orthorhombic ZrSc2S4 [Cmmm, No. 65] by MACE-MPA-0 (machine-learned potential) -> polycrystalline shear modulus in the Voigt-Reuss-Hill approximation 49.62 GPa, Young's modulus E in the Hill approximation 122.0 GPa, Poisson's ratio from the Hill-averaged bulk and shear moduli 0.230, polycrystalline longitudinal elastic wave velocity v_l 6.178 km/s, shear sound speed (polycrystalline) 3.658 km/s, Debye temperature from elastic constants 446.0 K